DFT-r2SCAN run on Ba2Pd8P (Amm2) finished: ε2 at 3 eV excluding the intraband (Drude) term = 10, ε2 at 5 eV excluding the intraband (Drude) term = 5.0
DFT-r2SCAN run on Ta4V2Ga3C3 (C2/c) finished: Bader volume averaged over Ta sites = 13.6 Å³, Bader volume averaged over V sites = 9.6 Å³, Bader volume averaged over Ga sites = 18.2 Å³, Bader volume averaged over C sites = 10.9 Å³
r2SCAN+U run on LiNi(CO3)(SO4) (P21) finished: ΔHf = -1.53 eV per atom
r2SCAN+rVV10 shifted to the HSE06 gap run on Rb2SrCd2S4 (C2/m) finished: RI at 589 nm (8° from the c axis) = 2.13, refractive index along the b axis at 589 nm = 2.17, refractive index nearly perpendicular to (100) at a wavelength of 589 nm = 2.19